Relaxed structures from a DFT study of these cases:
- Sn on Ga's site with added H near the interface of amorphous SiO2 on β-Ga2O3(-201)
- Sn on Ga's site near the interface of amorphous SiO2 on β-Ga2O3(-201)

They can include metastable forms and reference structures, such as a clean host or a free molecule. Learned potentials proposed many of the starting structures, and made any amorphous part.

A periodic cell (Ga59HO156Si33Sn), relaxed in r2SCAN:
250
Lattice="10.5862 0 0 0.3246 10.5813 0 0 0 27.0751" pbc="T T T"
Ga 4.117 6.85 0.298
Ga 8.014 0.597 0.367
Ga 10.286 2.889 0.638
Ga 1.78 4.768 0.676
O 9.805 1.106 0.825
O 3.534 5.172 0.822
O 5.846 7.184 0.885
O 8.069 9.399 0.888
O 8.978 6.532 1.043
O 1.455 3.027 1.095
O 2.085 0.322 1.205
Ga 6.395 8.848 1.32
O 10.78 8.876 1.257
O 6.962 1.651 1.395
O 6.319 4.482 1.44
O 3.053 8.009 1.376
O 4.141 2.386 1.46
O 5.155 10.122 1.508
O 9.092 3.864 1.561
O 0.854 5.984 1.674
Ga 4.583 4.096 2.199
Ga 0.178 0.079 2.271
Ga 5.341 1.22 2.329
Ga 7.464 3.244 2.296
Ga 6.612 6.11 2.31
Ga 9.055 8.465 2.267
Ga 2.5 2.101 2.389
Ga 1.496 7.553 2.422
Ga 3.547 9.614 2.41
Ga 9.714 5.465 2.529
O 7.227 7.999 2.966
O 0.816 1.53 3.297
O 1.729 9.322 3.32
O 9.551 10.056 3.253
O 3.511 0.751 3.441
O 5.808 2.881 3.441
O 3.004 3.685 3.381
O 7.976 5.314 3.437
O 5.102 5.687 3.365
O 10.066 7.29 3.404
O 6.395 0.1 3.617
O 8.559 2.277 3.635
O 0.156 4.38 3.715
O 4.567 8.544 3.659
O 2.345 6.542 3.775
Ga 8.061 0.607 4.164
Ga 10.252 2.683 4.189
Ga 1.868 4.824 4.214
Ga 6.224 9.047 4.249
Ga 4.072 6.878 4.251
Ga 1.56 9.438 5.219
Ga 3.433 0.946 5.285
Ga 5.623 3.09 5.251
Ga 7.801 5.231 5.283
Ga 9.962 7.335 5.273
O 5.117 1.415 5.846
O 7.312 3.558 5.848
O 1.055 7.783 5.842
O 3.241 9.847 5.825
O 9.49 5.664 5.875
O 0.066 0.052 5.991
O 7.915 0.726 6.035
O 4.465 4.277 6.045
O 6.613 6.427 6.01
O 8.762 8.523 5.993
O 2.276 2.146 6.065
O 10.116 2.821 6.055
O 1.702 4.926 6.074
O 3.877 7.048 6.091
O 6.05 9.172 6.068
Ga 9.422 10.06 7.046
Ga 6.128 0.372 7.089
Ga 0.705 1.569 7.074
Ga 8.326 2.47 7.07
Ga 2.918 3.688 7.077
Ga 10.535 4.556 7.079
Ga 5.086 5.797 7.086
Ga 2.11 6.687 7.065
Ga 7.234 7.936 7.092
Ga 4.254 8.809 7.097
O 9.521 1.238 8.086
O 6.787 1.889 8.134
O 1.13 3.324 8.126
O 8.987 3.975 8.139
O 3.302 5.431 8.079
O 0.573 6.085 8.112
O 5.477 7.56 8.071
O 2.707 8.216 8.11
O 7.658 9.701 8.057
O 4.878 10.366 8.076
O 1.709 0.484 8.298
O 3.949 2.644 8.331
O 6.132 4.719 8.309
O 8.268 6.835 8.306
O 10.45 8.967 8.266
Ga 9.975 7.284 8.806
Ga 3.388 0.978 8.874
Ga 7.809 5.149 8.907
Ga 1.545 9.399 8.907
Ga 5.625 3.064 8.965
Ga 3.143 5.563 9.925
Ga 5.282 7.681 9.924
Ga 7.492 9.912 9.916
Ga 9.339 1.424 9.956
Ga 0.968 3.445 9.993
O 4.842 5.974 10.406
O 6.985 8.205 10.366
O 9.203 10.3 10.414
O 0.448 1.793 10.555
O 2.645 3.917 10.563
O 4.177 8.935 10.626
O 5.972 0.475 10.662
O 3.182 1.164 10.699
O 2.079 6.819 10.737
O 9.889 7.292 10.666
O 5.511 3.246 10.835
O 7.68 5.24 10.781
O 1.367 9.484 10.764
O 8.201 2.51 10.946
O 10.402 4.579 10.934
Ga 0.578 6.182 11.665
Sn 8.038 7.149 11.722
Ga 10.23 9.277 11.707
Ga 4.742 10.476 11.654
Ga 1.511 0.755 11.845
Ga 5.735 4.937 11.781
Ga 2.735 8.397 11.797
Ga 6.541 1.875 11.922
Ga 3.607 2.871 11.907
Ga 8.805 4.035 11.939
O 6.272 6.554 12.502
O 8.75 8.728 12.613
O 10.483 0.212 12.723
O 4.755 1.567 12.732
O 3.078 10.124 12.692
O 4.211 4.466 12.833
O 0.772 7.846 12.838
O 2.024 2.326 12.899
O 1.491 5.176 12.989
O 9.005 5.816 13.016
O 3.747 7.382 13.013
O 6.959 3.738 13.147
O 5.748 9.484 13.133
O 7.435 0.854 13.162
H 6.649 9.875 13.241
O 9.723 2.981 13.296
Ga 9.138 1.2 13.405
Ga 3.156 5.786 13.593
Ga 0.864 3.546 13.653
Ga 5.614 7.719 13.82
Ga 3.895 0.541 14.394
Si 8.467 6.392 14.539
Si 0.558 7.836 14.463
O 7.34 7.49 14.572
Si 6.985 3.795 14.808
O 1.711 6.845 15.047
O 0.866 9.339 14.967
O 9.829 7.119 15.091
O 7.97 5.007 15.262
O 0.772 4.163 15.385
O 4.737 7.306 15.374
O 9.275 0.466 15.483
O 7.542 2.409 15.46
O 5.499 3.962 15.489
O 3.168 5.148 15.67
Si 1.523 5.465 15.918
Si 0.481 10.441 16.067
O 1.145 1.136 16.265
Si 8.043 1.188 16.36
O 3.219 2.782 16.427
Si 4.185 4.075 16.407
Si 4.772 7.996 16.785
O 6.853 0.247 16.905
O 3.81 9.323 16.902
O 6.297 8.422 17.19
Si 2.097 2.002 17.291
O 0.934 5.888 17.339
O 0.406 9.62 17.44
O 8.875 1.672 17.65
O 4.494 4.504 17.944
O 4.17 7.06 17.983
Si 6.697 9.728 18.032
O 2.981 1.048 18.224
O 8.02 4.079 18.161
O 1.257 2.946 18.308
Si 3.748 10.098 18.33
O 9.09 6.373 18.621
Si 10.712 6.244 18.695
Si 8.407 2.664 18.825
Si 4.835 5.855 18.81
O 6.433 6.099 18.805
O 5.309 10.112 18.846
Si 0.916 9.21 18.928
Si 7.857 5.418 19.064
O 7.928 9.462 19.059
O 0.672 7.65 19.22
O 2.499 9.451 19.165
O 7.055 2.103 19.528
Si 0.57 3.438 19.705
O 0.473 5.05 19.712
O 9.675 2.788 19.814
O 10.486 10.074 19.855
O 4.266 5.852 20.323
Si 8.948 9.745 20.296
O 7.883 4.949 20.614
Si 6.918 1.515 21.044
O 1.345 3.068 21.049
O 8.062 0.399 21.147
O 5.465 0.852 21.276
O 9.073 8.498 21.322
O 3.301 10.251 21.703
Si 4.372 5.562 21.931
O 7.311 2.713 22.047
Si 7.285 4.332 21.995
Si 4.103 0.804 22.143
O 3.505 2.283 22.098
O 5.72 4.697 22.149
Si 2.307 3.323 22.317
O 3.009 4.777 22.345
O 0.875 8.755 22.521
Si 9.816 8.618 22.767
Si 2.15 9.75 22.8
O 4.507 6.856 22.899
O 8.252 4.897 23.149
O 1.172 0.561 23.266
O 9.279 9.973 23.493
O 9.325 7.309 23.585
O 4.492 0.537 23.689
O 1.464 3.068 23.702
O 3.051 9.169 24.005
Si 8.261 6.188 24.125
O 6.727 6.623 24.24
Si 0.922 1.69 24.374
Si 5.221 7.181 24.354
O 5.537 8.77 24.57
Si 4.392 9.88 24.62
O 9.93 1.58 24.728
Si 8.997 0.224 24.88
O 7.679 0.71 25.646
O 8.707 5.757 25.6
O 4.283 6.707 25.566
O 1.687 1.388 25.784
O 9.93 9.687 25.904
O 4.09 10.422 26.116
O 0.222 7.213 26.284
O 1.807 9.345 26.317
Si 2.267 0.136 26.653
O 10.726 4.624 26.695
Si 0.372 8.759 26.682
Si 9.785 6.019 26.753

A periodic cell (Ga59HO156Si33Sn), relaxed in r2SCAN:
250
Lattice="10.5862 0 0 0.3246 10.5813 0 0 0 27.0751" pbc="T T T"
Ga 4.106 6.847 0.294
Ga 8.004 0.602 0.363
Ga 10.276 2.895 0.64
Ga 1.771 4.77 0.681
O 9.795 1.112 0.825
O 3.523 5.174 0.828
O 5.834 7.189 0.879
O 8.058 9.404 0.883
O 8.971 6.543 1.043
O 1.442 3.031 1.104
O 2.076 0.328 1.202
Ga 6.384 8.852 1.313
O 10.774 8.883 1.254
O 6.951 1.657 1.391
O 6.307 4.488 1.438
O 3.041 8.011 1.368
O 4.127 2.39 1.461
O 5.143 10.126 1.503
O 9.079 3.874 1.555
O 0.839 5.989 1.67
Ga 4.572 4.1 2.201
Ga 0.166 0.084 2.27
Ga 5.329 1.225 2.325
Ga 7.454 3.25 2.293
Ga 6.599 6.115 2.307
Ga 9.043 8.466 2.26
Ga 2.488 2.105 2.395
Ga 1.484 7.557 2.419
Ga 3.535 9.619 2.405
Ga 9.701 5.469 2.53
O 7.213 8.003 2.959
O 9.538 10.059 3.249
O 0.802 1.532 3.302
O 1.717 9.325 3.317
O 3.498 0.755 3.441
O 5.797 2.887 3.438
O 2.993 3.688 3.388
O 7.963 5.317 3.434
O 5.09 5.691 3.363
O 10.053 7.293 3.402
O 6.383 0.106 3.612
O 8.549 2.283 3.632
O 0.144 4.382 3.714
O 4.553 8.547 3.652
O 2.331 6.542 3.769
Ga 8.048 0.613 4.159
Ga 10.241 2.687 4.197
Ga 1.854 4.827 4.219
Ga 4.057 6.882 4.245
Ga 6.21 9.052 4.241
Ga 5.605 3.098 5.246
Ga 1.543 9.442 5.215
Ga 3.412 0.957 5.286
Ga 7.784 5.235 5.28
Ga 9.943 7.337 5.27
O 5.098 1.423 5.841
O 7.294 3.563 5.848
O 1.036 7.786 5.835
O 3.222 9.855 5.822
O 9.471 5.667 5.876
O 0.056 0.057 5.999
O 7.902 0.734 6.031
O 4.444 4.279 6.047
O 6.592 6.435 5.995
O 8.739 8.53 5.976
O 2.251 2.156 6.062
O 10.097 2.828 6.063
O 1.676 4.932 6.078
O 3.856 7.052 6.082
O 6.03 9.182 6.058
Ga 9.403 10.063 7.035
Ga 6.108 0.378 7.08
Ga 0.694 1.575 7.088
Ga 8.312 2.476 7.071
Ga 2.893 3.691 7.082
Ga 10.511 4.563 7.092
Ga 5.062 5.808 7.074
Ga 2.085 6.691 7.061
Ga 7.214 7.939 7.077
Ga 4.235 8.819 7.089
O 7.64 9.704 8.04
O 9.508 1.245 8.09
O 6.768 1.894 8.131
O 1.105 3.332 8.139
O 3.274 5.434 8.073
O 0.545 6.097 8.122
O 5.458 7.569 8.053
O 2.687 8.22 8.095
O 4.867 10.371 8.076
O 8.959 3.981 8.152
O 10.423 8.966 8.249
O 1.707 0.494 8.316
O 3.919 2.638 8.329
O 6.112 4.736 8.295
O 8.247 6.841 8.297
Ga 9.945 7.295 8.822
Ga 3.39 0.968 8.919
Ga 5.595 3.081 8.928
Ga 7.783 5.164 8.913
Ga 1.52 9.402 8.885
Ga 3.096 5.569 9.918
Ga 5.249 7.701 9.902
Ga 7.466 9.907 9.892
Ga 9.341 1.416 9.96
Ga 0.958 3.446 10.013
O 6.96 8.198 10.349
O 4.801 5.993 10.376
O 9.175 10.303 10.398
O 0.441 1.792 10.572
O 2.633 3.922 10.575
O 4.144 8.951 10.591
O 5.965 0.447 10.691
O 3.212 1.189 10.743
O 2.021 6.82 10.723
O 9.825 7.312 10.69
O 1.306 9.455 10.725
O 5.51 3.263 10.799
O 7.64 5.245 10.791
O 8.202 2.48 10.995
O 10.37 4.578 10.951
Ga 5.702 4.97 11.72
Ga 0.536 6.19 11.677
Ga 10.217 9.274 11.681
Ga 6.523 1.884 11.841
Sn 7.98 7.195 11.763
Ga 2.705 8.408 11.765
Ga 4.714 10.419 11.766
Ga 1.519 0.759 11.875
Ga 3.613 2.845 11.928
Ga 8.77 4.052 11.95
O 6.22 6.57 12.499
O 8.669 8.849 12.58
O 2.986 10.082 12.649
O 10.47 0.209 12.714
O 4.845 1.592 12.753
O 4.226 4.455 12.819
O 0.682 7.838 12.844
O 2.015 2.342 12.893
H 7.867 10.36 12.945
O 1.481 5.187 12.989
O 8.979 5.848 13.012
O 3.697 7.37 12.978
O 7.54 0.764 13.142
O 7.001 3.669 13.142
O 5.637 9.553 13.209
O 9.726 3.015 13.336
Ga 9.259 1.251 13.508
Ga 3.163 5.774 13.567
Ga 0.89 3.563 13.663
Ga 5.557 7.808 13.786
Ga 4.823 0.434 14.532
Si 8.445 6.4 14.546
O 7.32 7.494 14.528
Si 0.541 7.824 14.472
Si 7.003 3.778 14.798
O 1.697 6.84 15.049
O 0.866 9.325 14.967
O 9.805 7.124 15.11
O 7.973 4.998 15.254
O 7.576 2.37 15.417
O 0.79 4.157 15.4
O 4.73 7.311 15.356
O 9.336 0.502 15.476
O 5.526 3.944 15.482
O 3.187 5.148 15.657
Si 1.544 5.463 15.923
Si 0.541 10.434 16.07
O 1.206 1.121 16.259
Si 8.1 1.2 16.382
O 3.25 2.781 16.416
Si 4.208 4.075 16.394
Si 4.774 8.005 16.763
O 6.955 0.231 16.947
O 3.807 9.331 16.896
O 6.306 8.433 17.157
Si 2.14 2.003 17.288
O 0.965 5.884 17.349
O 0.422 9.633 17.447
O 8.942 1.724 17.64
O 4.525 4.518 17.927
O 4.192 7.073 17.977
Si 6.725 9.707 18.036
O 3.024 1.062 18.234
O 8.039 4.093 18.169
O 1.283 2.942 18.299
Si 3.772 10.104 18.326
O 9.124 6.374 18.638
Si 10.747 6.244 18.705
Si 8.445 2.684 18.833
Si 4.86 5.867 18.799
O 6.458 6.118 18.801
O 5.336 10.103 18.837
Si 0.936 9.217 18.936
Si 7.878 5.432 19.072
O 7.937 9.41 19.077
O 0.706 7.655 19.221
O 2.516 9.472 19.168
O 7.098 2.091 19.514
Si 0.611 3.439 19.703
O 0.52 5.051 19.721
O 9.708 2.806 19.825
O 10.491 10.068 19.86
O 4.291 5.854 20.315
Si 8.956 9.723 20.306
O 7.895 4.958 20.62
Si 6.932 1.512 21.032
O 1.395 3.05 21.036
O 8.057 0.378 21.148
O 5.466 0.875 21.251
O 9.093 8.481 21.333
O 3.309 10.265 21.709
Si 4.387 5.566 21.926
O 7.328 2.712 22.032
Si 7.297 4.331 21.997
Si 4.123 0.805 22.149
O 5.731 4.694 22.149
O 3.527 2.285 22.157
Si 2.324 3.326 22.326
O 3.021 4.783 22.337
O 0.888 8.758 22.533
Si 9.831 8.613 22.78
Si 2.162 9.757 22.807
O 4.52 6.858 22.898
O 8.262 4.891 23.155
O 1.184 0.566 23.278
O 9.284 9.97 23.494
O 9.336 7.305 23.598
O 4.549 0.503 23.678
O 1.453 3.081 23.695
O 3.068 9.171 24.005
Si 8.267 6.185 24.131
O 6.731 6.617 24.236
Si 0.917 1.703 24.373
Si 5.223 7.167 24.363
O 5.537 8.75 24.62
Si 4.408 9.876 24.629
O 9.924 1.585 24.718
Si 8.995 0.228 24.878
O 7.675 0.715 25.641
O 8.704 5.757 25.608
O 4.278 6.673 25.563
O 1.676 1.409 25.789
O 9.925 9.695 25.907
O 4.084 10.449 26.108
O 10.806 7.22 26.284
O 1.803 9.359 26.308
Si 2.26 0.151 26.65
O 10.723 4.628 26.695
Si 0.371 8.767 26.68
Si 9.785 6.026 26.758

A periodic cell (Ga59HO156Si33Sn, charge +2), relaxed in r2SCAN:
250
Lattice="10.5862 0 0 0.3246 10.5813 0 0 0 27.0751" pbc="T T T"
Ga 7.993 0.608 0.349
Ga 4.087 6.825 0.279
Ga 10.263 2.901 0.613
Ga 1.754 4.772 0.678
O 9.773 1.123 0.844
O 3.502 5.174 0.881
O 5.809 7.173 0.886
O 8.051 9.409 0.884
O 8.971 6.554 1.056
O 2.06 0.35 1.219
O 1.408 3.053 1.158
Ga 6.372 8.843 1.231
O 10.758 8.896 1.261
O 6.951 1.653 1.407
O 3.026 8.002 1.365
O 4.112 2.397 1.475
O 6.299 4.496 1.464
O 5.14 10.115 1.508
O 9.085 3.861 1.592
O 0.837 5.968 1.714
Ga 4.559 4.103 2.213
Ga 0.142 0.09 2.265
Ga 5.319 1.228 2.304
Ga 7.446 3.249 2.29
Ga 6.583 6.127 2.325
Ga 9.029 8.459 2.25
Ga 2.473 2.103 2.403
Ga 1.475 7.557 2.407
Ga 3.507 9.622 2.367
Ga 9.698 5.464 2.525
O 7.186 8.011 2.954
O 0.789 1.518 3.335
O 1.696 9.319 3.32
O 9.518 10.054 3.266
O 3.485 0.748 3.446
O 2.99 3.673 3.431
O 5.09 5.691 3.407
O 10.033 7.292 3.421
O 5.788 2.894 3.45
O 7.963 5.332 3.458
O 6.347 0.15 3.639
O 8.518 2.303 3.684
O 4.488 8.564 3.667
O 10.689 4.412 3.796
O 2.296 6.558 3.809
Ga 8.031 0.615 4.146
Ga 10.229 2.687 4.186
Ga 1.842 4.826 4.215
Ga 4.03 6.886 4.236
Ga 6.155 9.082 4.163
Ga 5.601 3.087 5.245
Ga 1.539 9.42 5.198
Ga 3.406 0.948 5.275
Ga 7.8 5.197 5.28
Ga 9.959 7.3 5.269
O 5.078 1.429 5.886
O 7.28 3.553 5.908
O 1.028 7.781 5.891
O 3.197 9.861 5.859
O 0.06 0.026 6.031
O 7.889 0.706 6.049
O 9.437 5.68 5.994
O 8.755 8.488 6.019
O 5.995 9.19 6.014
O 2.261 2.143 6.092
O 10.096 2.804 6.083
O 4.456 4.253 6.097
O 1.691 4.918 6.103
O 6.62 6.39 6.054
O 3.866 7.037 6.099
Ga 7.158 7.98 6.939
Ga 9.407 10.037 7.028
Ga 6.093 0.378 7.084
Ga 0.712 1.549 7.082
Ga 8.318 2.429 7.059
Ga 2.91 3.66 7.109
Ga 10.545 4.515 7.08
Ga 5.064 5.783 7.085
Ga 2.113 6.66 7.059
Ga 4.223 8.815 7.078
O 7.609 9.657 8.048
O 9.504 1.205 8.103
O 3.295 5.415 8.118
O 5.476 7.558 8.059
O 2.714 8.186 8.134
O 4.877 10.342 8.124
O 6.793 1.853 8.202
O 1.114 3.31 8.169
O 8.99 3.921 8.196
O 0.567 6.045 8.152
O 1.711 0.494 8.344
O 10.419 8.95 8.28
O 3.919 2.614 8.399
O 6.103 4.72 8.353
O 8.211 6.86 8.463
Ga 7.788 5.029 8.93
Ga 10.057 7.269 8.852
Ga 1.54 9.395 8.852
Ga 3.393 0.939 8.98
Ga 5.597 3.045 8.97
H 7.696 7.404 9.178
Ga 5.181 7.69 9.884
Ga 7.409 9.93 9.882
Ga 9.36 1.343 9.951
Ga 0.949 3.432 10.038
Ga 3.122 5.518 9.964
O 7.005 8.092 10.258
O 9.142 10.242 10.398
O 4.818 5.986 10.466
O 0.419 1.781 10.605
O 2.623 3.888 10.637
O 2.019 6.778 10.747
O 9.827 7.307 10.71
O 4.193 8.934 10.701
O 1.323 9.415 10.698
O 5.967 0.378 10.837
O 3.156 1.149 10.804
O 5.632 3.247 10.837
O 7.682 5.176 10.81
O 10.348 4.579 10.979
O 8.318 2.271 11.311
Ga 10.25 9.218 11.623
Ga 0.565 6.146 11.738
Sn 7.973 7.048 11.702
Ga 2.691 8.375 11.746
Ga 5.666 4.897 11.827
Ga 1.499 0.718 11.92
Ga 6.433 1.852 12
Ga 3.526 2.807 12.045
Ga 8.784 4.056 12.046
Ga 4.657 10.478 11.974
O 8.638 8.761 12.495
O 6.273 6.486 12.634
O 10.393 0.172 12.658
O 2.941 10.002 12.7
O 4.768 1.602 12.804
O 4.175 4.425 12.875
O 0.652 7.84 12.854
O 1.933 2.296 12.963
O 1.444 5.127 13.049
O 3.613 7.276 13.002
Ga 9.134 1.375 13.063
O 8.968 5.926 13.082
O 6.994 3.729 13.2
O 5.715 9.369 13.174
O 7.459 0.759 13.393
O 9.705 3.076 13.411
Ga 3.09 5.694 13.697
Ga 5.3 7.677 13.744
Ga 7.458 9.551 13.668
Ga 0.865 3.52 13.807
O 7.394 7.828 14.524
Si 0.567 7.888 14.501
Si 8.432 6.563 14.584
Si 6.976 3.865 14.877
O 0.881 9.39 14.944
O 1.67 6.843 15.063
O 9.791 7.251 15.142
O 7.781 5.248 15.268
O 4.797 7.222 15.405
O 7.65 2.541 15.526
O 5.478 3.969 15.505
O 0.722 4.204 15.491
O 9.258 0.407 15.573
O 3.136 5.15 15.678
Si 1.5 5.499 16.006
Si 0.485 10.447 16.106
O 1.131 1.157 16.289
Si 8.102 1.255 16.399
O 3.214 2.778 16.405
Si 4.168 4.07 16.436
O 6.859 0.315 16.85
Si 4.824 8.019 16.781
O 3.877 9.358 16.839
O 6.361 8.466 17.119
Si 2.103 2.008 17.306
O 0.949 5.973 17.409
O 0.488 9.554 17.435
O 8.912 1.699 17.707
O 4.463 4.545 17.953
O 4.223 7.112 17.991
Si 6.741 9.774 17.99
O 3.013 1.056 18.21
O 8.115 4.132 18.171
O 1.287 2.971 18.322
Si 3.792 10.109 18.294
O 9.122 6.428 18.702
Si 4.855 5.888 18.827
O 6.457 6.102 18.779
Si 10.74 6.284 18.799
O 5.354 10.119 18.806
Si 8.453 2.716 18.868
Si 0.97 9.221 18.956
O 7.99 9.513 18.989
Si 7.886 5.45 19.096
O 2.563 9.447 19.141
O 0.721 7.677 19.328
O 7.068 2.19 19.53
Si 0.619 3.445 19.741
O 0.52 5.058 19.764
O 10.523 10.124 19.832
O 9.717 2.813 19.863
O 4.291 5.895 20.336
Si 8.977 9.793 20.262
O 7.871 4.962 20.634
Si 6.901 1.56 21.029
O 1.439 3.038 21.046
O 8.039 0.431 21.101
O 5.424 0.937 21.217
O 9.089 8.547 21.29
O 3.271 10.322 21.723
Si 7.275 4.347 22.019
Si 4.371 5.597 21.951
O 7.302 2.729 22.064
Si 4.121 0.824 22.171
O 5.714 4.726 22.173
O 3.524 2.3 22.309
O 3.006 4.809 22.349
Si 2.318 3.348 22.368
O 0.865 8.809 22.534
Si 9.805 8.658 22.751
Si 2.14 9.797 22.826
O 4.499 6.891 22.924
O 8.248 4.919 23.165
O 1.166 0.593 23.343
O 9.247 10.008 23.478
O 4.635 0.422 23.648
O 9.305 7.349 23.567
O 1.395 3.13 23.713
O 3.055 9.195 24.013
Si 8.249 6.226 24.116
O 6.715 6.653 24.246
Si 0.864 1.755 24.395
Si 5.193 7.155 24.4
O 9.869 1.621 24.732
Si 4.393 9.888 24.651
O 5.469 8.719 24.794
Si 8.959 0.248 24.865
O 7.637 0.713 25.644
O 8.699 5.809 25.601
O 4.248 6.577 25.569
O 1.588 1.485 25.845
O 9.905 9.713 25.898
O 4.042 10.558 26.09
O 0.232 7.238 26.31
O 1.788 9.405 26.324
Si 2.222 0.216 26.646
O 10.703 4.642 26.709
Si 9.774 6.053 26.748
Si 0.358 8.796 26.673
